Rb2MnF4 [I-42m]
functional: r2SCAN+U
density: 2.65 g/cm³
decomposition energy (negative if stable): 181 meV per atom
lab value: Rb2MnF4 (K2NiF4 type, I4/mmm): density = 3.987 g/cm³ (X-ray density)

Th₂Cu₂ZnGe [Pmn2₁]
functional: r²SCAN
volume per atom: 20.7 Å³ per atom

RbNaPb₂Se₃ [P1̄]
functional: r2SCAN with spin-orbit coupling
electronic band gap Eg at the r²SCAN+SOC level: 1.22 eV

SrEuS₂ [R3̄m]
functional: r2SCAN+rVV10
remark: the magnetic order is undecided
highest magnetic moment on any atom: 6.79 μ_B
magnetic polarization J: 0.78 T
absolute DOS spin polarization at EF: 93 %
energy advantage of parallel spin alignment over the best alternative arrangement: 3 meV per magnetic atom

EuAu₄Cd₂ [I4/mmm]
functional: r²SCAN
formation enthalpy: -0.53 eV atom⁻¹

ThAsO [P4/nmm]
functional: GGA-PBE
formation enthalpy: -2.27 eV atom⁻¹

SrHf₃O₄N₂ [P1]
functional: r²SCAN
magnetization M: 0.00 μB per atom

LiBaBi [Pnma]
functional: GGA-PBE
formation enthalpy: -0.86 eV atom⁻¹

ThNi₄Be₅Si₄ [I4/mcm]
functional: r²SCAN
density: 6.41 g/cm³
cohesive energy Ec: 4.95 eV atom⁻¹
density of states at the Fermi level: 0.268 per eV per atom

NaCuNiF₆ [P2₁]
functional: r2SCAN+U
highest magnetic moment on any atom: 1.61 μ_B
magnetic polarization J: 0.00 T
energy advantage of parallel spin alignment over the best alternative arrangement: -146.3 meV per magnetic atom

Lu(OH)3 [Pm]
functional: r2SCAN+D4
formation enthalpy: -2.05 eV atom⁻¹

SmPt2In7 [I4/mmm]
functional: r²SCAN
formation enthalpy: -0.61 eV atom⁻¹

NaMgPd₃Tl [P6̄m2]
functional: r²SCAN
volume per atom: 20.4 Å³ per atom

Bi₂Hf₂S₇ [P3̄m1]
functional: r2SCAN+rVV10
density: 6.24 g/cm³
decomposition energy (negative if stable): 66 meV per atom
cohesive energy Ec: 4.76 eV atom⁻¹

PbSb2O6 [P-31m]
functional: HSE
theoretical minimum vertical gap between the valence and conduction bands: 3.75 eV

MgZnTaN3 [C2/m]
functional: HSE
volume per atom: 10.4 Å³ per atom

Ba₃CrO₅ [I4/mcm], double counting: following, kelvin: 600
functional: PBEsol+DMFT at 600 K
relative spectral weight of the magnetic ions at the poorer edge of that gap: 66 %

NaB₂AsO₆ [I4₁/a]
functional: r²SCAN
volume per atom: 10.8 Å³ per atom

Cs₂LiAuCl₆ [C2/m]
functional: r2SCAN+rVV10
magnetization M: 0.00 μB per atom

Tl₂SeCl₄ [P4/mmm]
functional: r²SCAN
electronic contribution to the dielectric constant from r2SCAN: 4.00

Li₇Mg₄Bi₅ [I4̄]
functional: r²SCAN
volume per atom: 24.3 Å³ per atom

LiCuS [P4/nmm]
functional: HSEsol
theoretical minimum vertical gap between the valence and conduction bands: 2.33 eV
density: 4.14 g/cm³
decomposition energy (negative if stable): 11 meV per atom

SrCuMnF₇ [C2/c]
functional: r²SCAN
density: 3.93 g/cm³
decomposition energy (negative if stable): 33 meV per atom
cohesive energy Ec: 4.44 eV atom⁻¹

CaLaIr3Al [P-6m2]
functional: r²SCAN
volume per atom: 18.4 Å³ per atom